Computed values

| Formula | Symmetry | Functional | Result |
|---|---|---|---|
| As3 Bi1 La6 Sb2 | C2/m | r2SCAN+rVV10 | ρλ along the worst axis 241 ×10⁻¹⁶ Ω m² |
| B2 Co5 Si1 | I4/mcm | r2SCAN meta-GGA | C11 355 GPa; C12 233 GPa; C13 179 GPa; C33 335 GPa; C44 144 GPa; C66 98.9 GPa |
| Rb2MnBrCl5 | I4mm | r2SCAN+U+rVV10 | hole effective mass in the ab plane 2.1 mₑ; c-axis hole mass mh,c 0.98 mₑ |
| Fe1 Ir1 Rh1 W1 | I-4m2 | r2SCAN meta-GGA | W atomic magnetic moment μ(W) -0.22 μB; Fe atomic magnetic moment μ(Fe) 2.93 μB; Rh atomic magnetic moment μ(Rh) 0.11 μB; Ir atomic magnetic moment μ(Ir) 0.14 μB |
| FePd5Zn4 | P4/mmm | r2SCAN meta-GGA | unscreened plasma energy of the conduction electrons 6.01 eV; minimum unscreened ħω_p over polarizations 5.49 eV; plasmonic quality factor −ε1/ε2 at 633 nm 0.63; fraction of incident sunlight absorbed by an opaque specimen 34 %; luminous transmittance of a 10 nm thick film 33 %; width of the photon-energy range with hyperbolic dispersion 0.00 eV |
| I1 O6 Pt1 Tl1 | P312 | r2SCAN meta-GGA | I–O nearest-neighbor distance 1.92 Å; Pt–O nearest-neighbor distance 2.01 Å; Tl–O nearest-neighbor distance 2.82 Å |
| elpasolite Cs2NaGdBr6 | - | r2SCAN+rVV10 shifted to the HSE06 gap | refractive index n (λ → ∞) 1.71; electronic contribution to the dielectric constant 2.92; n(589 nm) 1.74; V-number 41; direct absorption onset at α = 1 μm⁻¹ 5.33 eV; calculated optical absorption onset relative to Eg 0.07 eV |
| CaMg5Rh6 | Immm | r2SCAN meta-GGA | interband contribution to ε2 at 0.5 eV 55; interband contribution to ε2 at 0.75 eV 33; interband contribution to ε2 at 1 eV 20; interband contribution to ε2 at 1.25 eV 13; interband contribution to ε2 at 1.5 eV 9.7; interband contribution to ε2 at 2 eV 12 |